DFT results

Within r²SCAN, Tl₃Tb₅ (space group P6₃/mcm) is found to have a mean Bader basin volume (Tb) of 23.1 Å³ and a mean Bader basin volume (Tl) of 39.7 Å³.
Al₂La₃Ge₄ (space group C2/m) was studied in r²SCAN, where its mean Bader basin volume (La) equals 23.7 Å³, its mean Bader basin volume (Al) equals 12.1 Å³ and its mean Bader basin volume (Ge) equals 28.7 Å³.
Within r²SCAN, BiAgPd₅ (space group P4/mmm) is found to have a mean Bader basin volume (Pd) of 17.3 Å³, a mean Bader basin volume (Ag) of 15.2 Å³ and a mean Bader basin volume (Bi) of 21.4 Å³.
Cu₄Ti₃Si₂ (space group P6̄2m) was studied in r²SCAN, where its mean Bader basin volume (Ti) equals 10.4 Å³, its mean Bader basin volume (Cu) equals 13.7 Å³ and its mean Bader basin volume (Si) equals 17.7 Å³.
Within r²SCAN, Pt₂RuY₃ (space group Cmmm) is found to have a mean Bader basin volume (Y) of 14.3 Å³, a mean Bader basin volume (Ru) of 25.5 Å³ and a mean Bader basin volume (Pt) of 27.4 Å³.
Within r²SCAN+rVV10, DyTl₃Sb₂S₆ (space group C2/m) is found to have a mean Bader basin volume (Tl) of 29.1 Å³, a mean Bader basin volume (Dy) of 15.9 Å³, a mean Bader basin volume (Sb) of 20.0 Å³ and a mean Bader basin volume (S) of 27.2 Å³.
Within r²SCAN, Co₂Hf₃Sc (space group Pmc2₁) is found to have a mean Bader basin volume (Sc) of 11.8 Å³, a mean Bader basin volume (Hf) of 16.6 Å³ and a mean Bader basin volume (Co) of 23.1 Å³.
Within r²SCAN, InCdAgF₆ (space group P4₂nm) is found to have a mean Bader basin volume (Ag) of 20.0 Å³, a mean Bader basin volume (Cd) of 14.8 Å³, a mean Bader basin volume (In) of 11.4 Å³ and a mean Bader basin volume (F) of 15.6 Å³.
Rh₃La₄ (space group R3̄m) was studied in r²SCAN, where its mean Bader basin volume (La) equals 23.6 Å³ and its mean Bader basin volume (Rh) equals 28.7 Å³.
Within r²SCAN, Al₄Zn₅ (space group I4/mmm) is found to have a mean Bader basin volume (Zn) of 16.1 Å³ and a mean Bader basin volume (Al) of 14.0 Å³.
Within r²SCAN, InAu₄GeSb₂ (space group Fmmm) is found to have a mean Bader basin volume (Au) of 24.3 Å³, a mean Bader basin volume (In) of 19.1 Å³, a mean Bader basin volume (Ge) of 17.9 Å³ and a mean Bader basin volume (Sb) of 21.8 Å³.
Within r²SCAN+rVV10, Sn3SbTe4 (space group I4/mmm) is found to have a mean Bader basin volume (Sn) of 25.8 Å³, a mean Bader basin volume (Sb) of 29.0 Å³ and a mean Bader basin volume (Te) of 36.3 Å³.
Within r²SCAN, Ca2Rh3IrGe4 (space group P-4m2) is found to have a mean Bader basin volume (Ca) of 13.4 Å³, a mean Bader basin volume (Rh) of 19.5 Å³, a mean Bader basin volume (Ir) of 22.2 Å³ and a mean Bader basin volume (Ge) of 17.9 Å³.
Ba4Sr5Ir (space group I4/mmm) was studied in r²SCAN, where its mean Bader basin volume (Ba) equals 62.1 Å³, its mean Bader basin volume (Sr) equals 45.8 Å³ and its mean Bader basin volume (Ir) equals 67.0 Å³.
Within r²SCAN+rVV10, C₇H₁₆NPSi (space group P2₁/m) is found to have a mean Bader basin volume (N) of 13.8 Å³, a mean Bader basin volume (H) of 7.2 Å³, a mean Bader basin volume (Si) of 4.3 Å³, a mean Bader basin volume (C) of 12.4 Å³ and a mean Bader basin volume (P) of 31.4 Å³.
TiNb5C4 (space group C2/m) was studied in r²SCAN, where its mean Bader basin volume (Ti) equals 7.9 Å³, its mean Bader basin volume (Nb) equals 14.8 Å³ and its mean Bader basin volume (C) equals 11.7 Å³.
La3Ni8Sn (space group R3m) was studied in r²SCAN, where its mean Bader basin volume (La) equals 19.0 Å³, its mean Bader basin volume (Ni) equals 14.0 Å³ and its mean Bader basin volume (Sn) equals 19.9 Å³.
Within r²SCAN, Nd₂ONBr (space group P3m1) is found to have a mean Bader basin volume (Nd) of 18.9 Å³, a mean Bader basin volume (O) of 15.0 Å³, a mean Bader basin volume (N) of 18.3 Å³ and a mean Bader basin volume (Br) of 33.8 Å³.
Within r²SCAN, L12 TiZn3 (space group Pm-3m) is found to have a mean Bader basin volume (Ti) of 11.1 Å³ and a mean Bader basin volume (Zn) of 15.7 Å³.
NpRa₂S₄ (space group Pbam) was studied in r²SCAN+rVV10, where its mean Bader basin volume (Ra) equals 31.3 Å³, its mean Bader basin volume (Np) equals 20.0 Å³ and its mean Bader basin volume (S) equals 33.0 Å³.
Within r²SCAN, KNaF2 (space group R-3m) is found to have a mean Bader basin volume (K) of 18.1 Å³, a mean Bader basin volume (Na) of 8.4 Å³ and a mean Bader basin volume (F) of 17.2 Å³.
Within r²SCAN, La3Ni3Bi (space group P63/m) is found to have a mean Bader basin volume (La) of 25.9 Å³, a mean Bader basin volume (Ni) of 16.6 Å³ and a mean Bader basin volume (Bi) of 45.9 Å³.
Np₃ZnRb₂O₁₂ (space group C2/m) was studied in r²SCAN+U, where its mean Bader basin volume (Rb) equals 31.3 Å³, its mean Bader basin volume (Zn) equals 8.5 Å³, its mean Bader basin volume (Np) equals 13.6 Å³ and its mean Bader basin volume (O) equals 16.3 Å³.
Within r²SCAN, AlZnAuTi (space group Pmmm) is found to have a mean Bader basin volume (Ti) of 11.0 Å³, a mean Bader basin volume (Au) of 24.8 Å³, a mean Bader basin volume (Zn) of 14.9 Å³ and a mean Bader basin volume (Al) of 11.9 Å³.
ZnPdCa (space group P6̄2m) was studied in r²SCAN, where its mean Bader basin volume (Ca) equals 13.6 Å³, its mean Bader basin volume (Pd) equals 27.0 Å³ and its mean Bader basin volume (Zn) equals 18.8 Å³.
Within r²SCAN+rVV10, ScK₂HCl₆ (space group C2/m) is found to have a mean Bader basin volume (K) of 21.9 Å³, a mean Bader basin volume (Sc) of 9.5 Å³, a mean Bader basin volume (H) of 2.5 Å³ and a mean Bader basin volume (Cl) of 32.0 Å³.
BaYAuSeS2 (space group Cmcm) was studied in r²SCAN+rVV10, where its mean Bader basin volume (Ba) equals 26.2 Å³, its mean Bader basin volume (Y) equals 14.6 Å³, its mean Bader basin volume (Au) equals 22.4 Å³, its mean Bader basin volume (Se) equals 28.3 Å³ and its mean Bader basin volume (S) equals 29.4 Å³.
Within r²SCAN+rVV10, C₁₉H₁₅BrN₂O (space group P1̄) is found to have a mean Bader basin volume (C) of 10.6 Å³, a mean Bader basin volume (H) of 5.9 Å³, a mean Bader basin volume (O) of 16.6 Å³, a mean Bader basin volume (N) of 15.5 Å³ and a mean Bader basin volume (Br) of 36.1 Å³.
Cu₅Pd₆Y (space group Cmmm) was studied in r²SCAN, where its mean Bader basin volume (Y) equals 12.8 Å³, its mean Bader basin volume (Pd) equals 16.8 Å³ and its mean Bader basin volume (Cu) equals 11.8 Å³.
Within r²SCAN+rVV10, RbCeSiS4 (space group P21) is found to have a mean Bader basin volume (Rb) of 28.2 Å³, a mean Bader basin volume (Ce) of 20.2 Å³, a mean Bader basin volume (Si) of 5.4 Å³ and a mean Bader basin volume (S) of 32.5 Å³.
Within r²SCAN+rVV10, SbBrF₈ (space group Pcca) is found to have a mean Bader basin volume (Sb) of 8.2 Å³, a mean Bader basin volume (Br) of 16.9 Å³ and a mean Bader basin volume (F) of 15.4 Å³.
Within r²SCAN, CaZn2IrO6 (space group C2/c) is found to have a mean Bader basin volume (Ca) of 11.5 Å³, a mean Bader basin volume (Zn) of 10.6 Å³, a mean Bader basin volume (Ir) of 10.7 Å³ and a mean Bader basin volume (O) of 13.2 Å³.